Computed values

| Crystal | Space group | System | Functional | Remark | Result |
|---|---|---|---|---|---|
| tetragonal GeO₂ | - | Hᵢ–V_Ge complex, minimum-energy configuration at every charge state | HSEsol | the supercell may bias an open shell's anisotropy; not checked against measurements | lowest principal value of the force dipole tensor at defect charge q = -2, Fermi level at the top of the valence band (positive when it dilates the crystal) -0.2 eV; elastic dipole tensor, middle principal component, q = -2, EF at VBM, positive if the defect expands the lattice 9.5 eV; largest principal value of the elastic dipole tensor in charge state -2 with the Fermi level at the VBM (positive for lattice expansion) 13.3 eV |
| rutile SnO2 | P42/mnm | N on O's site next to a vacancy of O, in its lowest form at each charge | HSE06 | the supercell may bias an open shell's anisotropy; not checked against measurements | lowest principal value of the force dipole tensor at defect charge q = +2, Fermi level at the top of the valence band (positive when it dilates the crystal) -5.3 eV; elastic dipole tensor, middle principal component, q = +2, EF at VBM, positive if the defect expands the lattice 10.6 eV; largest principal value of the elastic dipole tensor in charge state +2 with the Fermi level at the VBM (positive for lattice expansion) 13.3 eV |
| 4H-SiC | #186 | Co_Si, minimum-energy configuration at every charge state | HSE06 | not checked against measurements | lowest principal value of the force dipole tensor at defect charge q = -2, Fermi level at the top of the valence band (positive when it dilates the crystal) 5.1 eV; elastic dipole tensor, middle principal component, q = -2, EF at VBM, positive if the defect expands the lattice 5.1 eV; largest principal value of the elastic dipole tensor in charge state -2 with the Fermi level at the VBM (positive for lattice expansion) 13.3 eV |
| theta-Al₂O₃ | - | Hᵢ–F_O complex, minimum-energy configuration at every charge state | r2SCAN | not checked against measurements | algebraically smallest eigenvalue of Pij, the elastic dipole tensor, in the 0 charge state (positive if the crystal expands) 2.7 eV; median of the three elastic dipole tensor eigenvalues for the defect with charge 0 (positive when the crystal tends to expand) 7.8 eV; largest principal value of the elastic dipole tensor in charge state 0 (positive for lattice expansion) 11.8 eV |
| polar orthorhombic HfO₂ | #29 | Feᵢ, lowest-energy structure on the migration pathway | PBEsol | a rival form or path lies close; the supercell may bias an open shell's anisotropy; not checked against measurements | lowest principal value of the force dipole tensor at defect charge q = +3, Fermi level at the top of the valence band (positive when it dilates the crystal) 11.5 eV; elastic dipole tensor, middle principal component, q = +3, EF at VBM, positive if the defect expands the lattice 14.3 eV; largest principal value of the elastic dipole tensor in charge state +3 with the Fermi level at the VBM (positive for lattice expansion) 32.7 eV |
| wurtzite GaN | - | Fᵢ–Li_Ga complex, minimum-energy configuration at every charge state | HSE06 | not checked against measurements | lowest principal value of the force dipole tensor at defect charge q = -1, Fermi level at the top of the valence band (positive when it dilates the crystal) 6.6 eV; elastic dipole tensor, middle principal component, q = -1, EF at VBM, positive if the defect expands the lattice 7.9 eV; largest principal value of the elastic dipole tensor in charge state -1 with the Fermi level at the VBM (positive for lattice expansion) 19.4 eV |
| HfSiO4 | I41/amd | interstitial Cu, in the lowest form on its migration path | r2SCAN | the supercell may bias an open shell's anisotropy; not checked against measurements | lowest principal value of the force dipole tensor at defect charge q = +2, Fermi level at the top of the valence band (positive when it dilates the crystal) 7.2 eV; elastic dipole tensor, middle principal component, q = +2, EF at VBM, positive if the defect expands the lattice 11.2 eV; largest principal value of the elastic dipole tensor in charge state +2 with the Fermi level at the VBM (positive for lattice expansion) 15.5 eV |
| wurtzite BeO | P63mc | vacancy of O, in its lowest form at each charge | HSE06 | not checked against measurements | lowest principal value of the force dipole tensor at defect charge q = +1, Fermi level at the top of the valence band (positive when it dilates the crystal) 0.5 eV; elastic dipole tensor, middle principal component, q = +1, EF at VBM, positive if the defect expands the lattice 0.5 eV; largest principal value of the elastic dipole tensor in charge state +1 with the Fermi level at the VBM (positive for lattice expansion) 6.2 eV |
| ZnGaInO₄ | #10 | Sᵢ, ordered cations, minimum-energy point on the diffusion path | r2SCAN | a rival form or path lies close; not checked against measurements | lowest principal value of the force dipole tensor at defect charge q = +2, Fermi level at the top of the valence band (positive when it dilates the crystal) 16.8 eV; elastic dipole tensor, middle principal component, q = +2, EF at VBM, positive if the defect expands the lattice 23.6 eV; largest principal value of the elastic dipole tensor in charge state +2 with the Fermi level at the VBM (positive for lattice expansion) 31.5 eV |
| theta-Al₂Cu | - | vanadium replacing copper | r2SCAN | not checked against measurements | algebraically smallest eigenvalue of Pij, the elastic dipole tensor (positive if the crystal expands) 3.5 eV; P2, elastic dipole tensor eigenvalue with P1 ≤ P2 ≤ P3 (positive for expansion) 5.4 eV; largest principal value of the elastic dipole tensor (positive for lattice expansion) 5.4 eV |
| c-Si | - | V_Si–As_Si complex, lowest-energy structure on the migration pathway | PBEsol | the same calculation in r2SCAN missed its lab check | lowest principal value of the force dipole tensor at defect charge q = -1, Fermi level at the top of the valence band (positive when it dilates the crystal) -14.4 eV; elastic dipole tensor, middle principal component, q = -1, EF at VBM, positive if the defect expands the lattice -14.4 eV; largest principal value of the elastic dipole tensor in charge state -1 with the Fermi level at the VBM (positive for lattice expansion) -4.8 eV |
| cubic BN | - | V_N–O_N complex, minimum-energy configuration at every charge state | DD-r2SCAN | the pair may not be bound; not checked against measurements | lowest principal value of the force dipole tensor at defect charge q = +2, Fermi level at the top of the valence band (positive when it dilates the crystal) -2.0 eV; elastic dipole tensor, middle principal component, q = +2, EF at VBM, positive if the defect expands the lattice 0.6 eV; largest principal value of the elastic dipole tensor in charge state +2 with the Fermi level at the VBM (positive for lattice expansion) 1.0 eV |
| Cu₂O | #224 | Hᵢ–N_O complex, minimum-energy configuration at every charge state | DD-r2SCAN | not checked against measurements | algebraically smallest eigenvalue of Pij, the elastic dipole tensor, in the 0 charge state (positive if the crystal expands) -0.7 eV; median of the three elastic dipole tensor eigenvalues for the defect with charge 0 (positive when the crystal tends to expand) 1.0 eV; largest principal value of the elastic dipole tensor in charge state 0 (positive for lattice expansion) 2.2 eV |
| beta-Ga₂O₃ | #12 | Cl_O–C_O complex, minimum-energy configuration at every charge state | DD-r2SCAN | not checked against measurements | lowest principal value of the force dipole tensor at defect charge q = -1, Fermi level at the top of the valence band (positive when it dilates the crystal) 24.2 eV; elastic dipole tensor, middle principal component, q = -1, EF at VBM, positive if the defect expands the lattice 24.6 eV; largest principal value of the elastic dipole tensor in charge state -1 with the Fermi level at the VBM (positive for lattice expansion) 25.1 eV |
| α-quartz SiO₂ | - | P_Si–B_Si complex, minimum-energy configuration at every charge state | HSEsol | not checked against measurements | algebraically smallest eigenvalue of Pij, the elastic dipole tensor, in the 0 charge state (positive if the crystal expands) -6.2 eV; median of the three elastic dipole tensor eigenvalues for the defect with charge 0 (positive when the crystal tends to expand) -4.0 eV; largest principal value of the elastic dipole tensor in charge state 0 (positive for lattice expansion) 0.7 eV |
| 3C-Ag | - | V_Ag–Co_Ag complex, lowest-energy structure on the migration pathway | PBEsol | a rival form or path lies close; this method missed its lab check | algebraically smallest eigenvalue of Pij, the elastic dipole tensor (positive if the crystal expands) -8.0 eV; P2, elastic dipole tensor eigenvalue with P1 ≤ P2 ≤ P3 (positive for expansion) -7.9 eV; largest principal value of the elastic dipole tensor (positive for lattice expansion) -7.9 eV |
| zinc blende InP | - | V_P–V_In complex, minimum-energy configuration at every charge state | r2SCAN | - | lowest principal value of the force dipole tensor at defect charge q = +1, Fermi level at the top of the valence band (positive when it dilates the crystal) -0.8 eV; elastic dipole tensor, middle principal component, q = +1, EF at VBM, positive if the defect expands the lattice 1.3 eV; largest principal value of the elastic dipole tensor in charge state +1 with the Fermi level at the VBM (positive for lattice expansion) 3.5 eV |
| wurtzite ZnO | - | Snᵢ, lowest-energy structure on the migration pathway | PBEsol | a rival form or path lies close; not checked against measurements | lowest principal value of the force dipole tensor at defect charge q = +2, Fermi level at the top of the valence band (positive when it dilates the crystal) 23.6 eV; elastic dipole tensor, middle principal component, q = +2, EF at VBM, positive if the defect expands the lattice 25.7 eV; largest principal value of the elastic dipole tensor in charge state +2 with the Fermi level at the VBM (positive for lattice expansion) 28.0 eV |
| wurtzite AlN | P63mc | interstitial Ga, in the lowest form on its migration path | PBEsol | a rival form or path lies close; not checked against measurements | lowest principal value of the force dipole tensor at defect charge q = +3, Fermi level at the top of the valence band (positive when it dilates the crystal) 5.1 eV; elastic dipole tensor, middle principal component, q = +3, EF at VBM, positive if the defect expands the lattice 7.0 eV; largest principal value of the elastic dipole tensor in charge state +3 with the Fermi level at the VBM (positive for lattice expansion) 29.5 eV |
| L12 ScAl₃ | - | Hf_Al | RPBE | not checked against measurements | algebraically smallest eigenvalue of Pij, the elastic dipole tensor (positive if the crystal expands) 5.7 eV; P2, elastic dipole tensor eigenvalue with P1 ≤ P2 ≤ P3 (positive for expansion) 5.7 eV; largest principal value of the elastic dipole tensor (positive for lattice expansion) 8.2 eV |
| cubic CaF₂ | - | Hᵢ–Hᵢ complex, minimum-energy configuration at every charge state | r2SCAN | not checked against measurements | algebraically smallest eigenvalue of Pij, the elastic dipole tensor, in the 0 charge state (positive if the crystal expands) 2.2 eV; median of the three elastic dipole tensor eigenvalues for the defect with charge 0 (positive when the crystal tends to expand) 3.1 eV; largest principal value of the elastic dipole tensor in charge state 0 (positive for lattice expansion) 3.1 eV |
| baddeleyite (ZrO₂) | - | V_O, minimum-energy configuration at every charge state | DD-r2SCAN | not checked against measurements | algebraically smallest eigenvalue of Pij, the elastic dipole tensor, in the 0 charge state (positive if the crystal expands) -2.3 eV; median of the three elastic dipole tensor eigenvalues for the defect with charge 0 (positive when the crystal tends to expand) -0.3 eV; largest principal value of the elastic dipole tensor in charge state 0 (positive for lattice expansion) -0.1 eV |
| Rh | Fm-3m | Ti on Rh's site next to a vacancy of Rh, in the lowest form on its migration path | r2SCAN | a rival form or path lies close; the same calculation in PBEsol missed its lab check | algebraically smallest eigenvalue of Pij, the elastic dipole tensor (positive if the crystal expands) -7.7 eV; P2, elastic dipole tensor eigenvalue with P1 ≤ P2 ≤ P3 (positive for expansion) -6.1 eV; largest principal value of the elastic dipole tensor (positive for lattice expansion) -6.1 eV |
| cubic Y<sub>2</sub>O<sub>3</sub> | Ia-3, no. 206 | Y-site Mn, in its lowest form at each charge | HSE06 | the supercell may bias an open shell's anisotropy; not checked against measurements | lowest principal value of the force dipole tensor at defect charge q = -1, Fermi level at the top of the valence band (positive when it dilates the crystal) -3.5 eV; elastic dipole tensor, middle principal component, q = -1, EF at VBM, positive if the defect expands the lattice -3.5 eV; largest principal value of the elastic dipole tensor in charge state -1 with the Fermi level at the VBM (positive for lattice expansion) -0.2 eV |